Simulation summary

According to B2GP-PLYP-D3(BJ)//ωB97X-D3(BJ), the gas-phase dissociative electron attachment e⁻ + SiMe3(NH2) → SiMe3⁻ + NH2 (remark: not checked against measurements) has a 0 K thermochemical threshold energy of 3.81 eV.